At the r2SCANh level, KMoO₂ (R3̄m) shows a net moment of 0.0 μB per atom.
At the HSEsol level, TlMg3Hg4Cd8S16 (P-42m) shows a net moment of 0.0 μB per atom.
According to r2SCAN+U, CaMg₃₀CrO₃₂ (P4/mmm) has a net moment of 0.1 μB per atom.
According to r²SCAN, Cs2PbW2MoO12 (C2) has a net moment of 0.0 μB per atom.
According to HSE, BaLa₂MgSe₅ (I4/mcm) has a net moment of 0.0 μB per atom.
According to r2SCAN+rVV10, MgInAlTe₄ (I4̄) has a net moment of 0.0 μB per atom.
At the r²SCAN level, W3ReC4 (Pmm2) shows a net moment of 0.0 μB per atom.
According to r²SCAN, barium metasilicate (BaSiO₃) (Pnma) has a net moment of 0.0 μB per atom.
According to r²SCAN, PdSnTe (R3) has a net moment of 0.0 μB per atom.
According to r²SCAN, CsMg₆Ti₁₁Cd₃ZnB₃₀ (Cm) has a net moment of 0.0 μB per atom.
At the r2SCAN+U level, Ba2CaCrO6 (Fm-3m) shows a net moment of 0.0 μB per atom.
At the r²SCAN level, Na (Im-3m) shows a net moment of 0.0 μB per atom.